DFT results

compound & system & functional & remark & core-level Si 2p binding-energy shift (relative to the mean line inside the Si) [eV] & initial-state part of the Si 2p shift (relative to the mean line inside the Si) [eV] & final-state (screening) part of the Si 2p shift (relative to the mean line inside the Si) [eV] \\
\hline
Si(001) with an overlayer of SiO2 & Si atom (bonded to 1 H at 1.49 Å, 1 O at 1.64 Å and 2 Si at 2.33 Å; 1.2 Å into the Si from the interface) in a stack & PBEsol ΔSCF on HSE06 geometries & atoms' shifts narrowly missed their lab check; one small model of the interface; the frozen core made Si's shifts 12% too large in test molecules & 0.87 & 0.25 & 0.62 \\